DFT results

Compound & Symmetry & System & Theory & Remark & Result \\
\hline
In4BNP4 & R3m & - & MACE-MPA-0 (machine-learned potential) & - & volume 21.2 Å³/atom \\
tetragonal perovskite KMnF$_{3}$ & I4/mcm, tetragonal & -1.5% uniaxial deformation along [001] & GGA-PBEsol & not the ground state & net magnetic moment 1.00 μB/atom \\
Cu$_{7}$Pb & Fm$\bar{3}$m, cubic & - & r²SCAN & - & bulk modulus 128 GPa \\
CsCdInCl6 & P312 & - & PET-MAD-S 1.6+D3(BJ) (machine-learned potential) & - & bulk modulus 19 GPa \\
BaSr3O3 & Imm2 & +1% biaxial strain in the (001) plane, other dimensions held & BEEF-vdW & - & hole mass (harmonic mean over directions) 0.564 m_e \\
WLi6 & Fm-3m & - & PET-OMAD-S (machine-learned potential) & without LO-TO splitting & highest zone-center phonon frequency 449 cm-1 \\
Ba$_{6}$SiGeO$_{2}$ & P4/mmm, tetragonal & - & GGA-PBEsol & - & shear modulus (Hill average) 27.21 GPa; Young's modulus (Hill average) 67.41 GPa; elastic constant C11 84.83 GPa; elastic constant C12 22.00 GPa; elastic constant C13 22.15 GPa; elastic constant C33 84.72 GPa \\
AsSb$_{2}$S$_{4}$ & R$\bar{3}$m, rhombohedral & - & r2SCAN+rVV10 & - & density 4.660 g/cm³; mean distance to the nearest neighbour 2.656 Å; lattice constant a 3.967 Å; lattice constant c 35.05 Å; mean distance from the S site to its first shell of neighbours 2.735 Å \\
YWN$_{3}$ & R3c, rhombohedral & - & vdW-DF3-opt1 & - & computed smallest direct gap 1.585 eV \\
Ta$_{8}$GaP$_{3}$ & P422, tetragonal & - & HSE & - & computed band gap 0.00 eV \\
Li2USe3 & C2/m & - & GGA-PBEsol & - & density 6.300 g/cm³; mean distance to the nearest neighbour 2.760 Å; lattice constant a 6.859 Å; lattice constant b 11.87 Å; lattice constant c 6.729 Å; β of the conventional cell 109.9 ° \\
TiCl$_{3}$ & - & sheet, uniaxial strain of +2% parallel to the shortest primitive vector & GGA-PBEsol & doubtful & energy relative to the unstrained cell 4.600 meV/atom; uniaxial stress, positive in tension 0.227 N/m \\
CdCo$_2$Nd & No. 51 & - & r²SCAN & 4f moments left out & net magnetic moment 0.77 μB/atom \\
AlPbSb & P$\bar{3}$m1, trigonal & - & BLYP & - & density of states within about 0.2 eV of the Fermi level 0.224 states/eV per atom \\
MgSc$_{2}$CSn & P4/mmm, tetragonal & - & GGA-PBEsol & - & elastic constant C33 185.4 GPa; elastic constant C44 79.79 GPa; Poisson's ratio (Hill average) 0.173; longitudinal speed of sound in a polycrystal 6.723 km/s; transverse speed of sound in a polycrystal 4.226 km/s; elastic Debye temperature 531.5 K \\
Sc$_{4}$SiO$_{8}$ & C2/m, monoclinic & - & r²SCAN & - & density 3.762 g/cm³; mean distance to the nearest neighbour 1.918 Å; lattice constant a 12.68 Å; lattice constant b 3.078 Å; lattice constant c 9.458 Å; β of the conventional cell 126.6 ° \\
BaSrZrTiO$_{6}$ & F$\bar{4}$3m, cubic & +4.5% uniaxial deformation along [001] & r²SCAN & - & computed band gap 2.68 eV \\
TaMnPd$_{6}$ & P$\bar{6}$m2, hexagonal & - & r²SCAN & - & density of states within about 0.2 eV of the Fermi level 0.282 states/eV per atom; spin polarisation near the Fermi level 3.51 %; largest spin moment on one atom 4.308 μB \\
FePd$_{8}$Cu$_{2}$ & C2/m, monoclinic & under biaxial strain of +2% in the (001) plane & GGA-PBEsol & - & computed band gap 0.00 eV \\
Sr$_{3}$AsClBr$_{2}$ & P4/mmm, tetragonal & - & HSE & - & formation energy -2.09 eV/atom \\
Na2K2ZnBi2 & R-3m & - & PET-OMat-S (machine-learned potential) & - & elastic constant C11 19.49 GPa; elastic constant C12 6.11 GPa; elastic constant C13 6.12 GPa; elastic constant C33 26.36 GPa; elastic constant C44 -9.40 GPa \\
C6H16O14 & P-1 & at 0.5 GPa & r2SCAN+D3(BJ) & - & hole mass (harmonic mean over directions) 1.784 m_e \\
Ir$_{2}$PtAl$_{3}$ & Cmmm, orthorhombic & - & HISS & doubtful: the average over energy may be far from the value at the Fermi level itself, and can even change the other way & density of states within about 0.2 eV of the Fermi level 0.166 states/eV per atom \\
WO$_{3}$ & P$\bar{4}$2$_{1}$m, tetragonal & -2.4% uniaxial deformation along [001] & HSE & doubtful & hole mass (harmonic mean over directions) 1.603 m_e \\